Simulation summary

formula; space group; functional; remark; mixing enthalpy with respect to I-4m2 Ga2AlP3 and I-4m2 Ga2AlAs3 [meV/atom]
Ga2AlAsP2; C2221; HSE06; doubtful: it includes the strain energy of another functional's geometry; 7.977